Computed values

crystal, symmetry, system, method, remark, result
TiB2, P6/mmm, "dissolved Re, rich limits set by the pure elements or spontaneous vacancies, ignoring other compounds", optB86b-vdW on r2SCAN geometries, the same calculation in r2SCAN missed its lab check; may not be converged with the cell's size; this route is in doubt, "Q (V_Ti mechanism, equilibrium, Ti-rich, from the most stable site) 11.41 eV; Q (V_Ti mechanism, equilibrium, B-rich, from the most stable site) 8.12 eV"
the reactant complex of the gas-phase addition MoO2(acac)2 + N2H4 → MoO(NH2NH)(acac)2(OH), -, singlet; acac: acetylacetonate, PBE0-D3(BJ)//ωB97X-D3(BJ), not checked against measurements, 298 K enthalpy referenced to the isolated reactants -33.5 kJ/mol
Si dangling bond (backed by two O and one Si) with P in place of the Si near the interface of SiO2 on Si(001) (model 2), -, "in the amorphous SiO₂, 0.9 Å away from interface 1", HISS, one site in one model; the defect moves or rebonds away from this site; not checked against measurements, passivation reaction energy (negative if exothermic) exchanging atoms with black P and Si (Fermi level at mid-gap of Si) 2.12 eV
HfZrO4, Pc, "interstitial O, net spin 1 μB at charge -1 and 0 μB at charge -2", DD-r2SCAN, one charge is never the lowest (negative U); such values missed their lab check, emission linewidth at 0 K for electron capture by the -1 charge state 0.67 eV
a single S adatom on monolayer MoTe2, -, -, GGA-PBEsol, not checked against measurements, ΔE_ads from the free atom (negative = exothermic) -2.384 eV
"hydroxylated α-Al2O3(0001), with 15.3 bridging OH per nm²", -, "reaction O-H* + BMe3 → O-BMe2* + CH4 (first ligand exchange), 1.37 nm² cell", transition-state theory on rev-vdW-DF2//r2SCAN+rVV10, r2SCAN+rVV10 missed its lab check on barriers, "log10(r/s⁻¹) per free site from the gas at 1 Torr and 100 °C -13.5; log10(r/s⁻¹) per free site from the gas at 1 Torr and 200 °C -10.9; log10(r/s⁻¹) per free site from the gas at 1 Torr and 300 °C -9.2; log10(r/s⁻¹) per free site from the gas at 1 Torr and 400 °C -8.0; log10 k for the surface reaction of the adsorbed reactant (k in s⁻¹, 100 °C) -7.2; log10 k for the surface reaction of the adsorbed reactant (k in s⁻¹, 200 °C) -3.5"
an As vacancy near the interface of HfO2 on GaAs(110), -, "3.1 Å into the GaAs from interface 1, the upper (110) face of GaAs against HfO2, at a site bonded to 4 Ga, Fermi level at the VBM of GaAs, against grey As", HSE, one site in one model; the defect moves or rebonds away from this site; not checked against measurements, E_f (q = +1) 1.70 eV; E_f (q = 0) 2.50 eV; E_f (q = -1) 2.88 eV; E_f (q = -2) 4.24 eV
bare Ru(0001), -, "band of the rock of CH3 bonded to N (mixed with the antisymmetric N-C stretch of CH3 bonded to N; the 3rd highest in wavenumber of 3 such; 2 modes per cell) at the reacting site before the step NMe2* + H* → HNMe2 (earlier: HNMe2 dissociates at a bond to H), 1.0 nm² cell", r2SCAN+rVV10, such values missed their lab check in r2SCAN+rVV10, intensity-weighted centroid of the harmonic frequencies 1052 cm^-1; harmonic vibrational frequency upon H-to-D isotopic substitution 818 cm^-1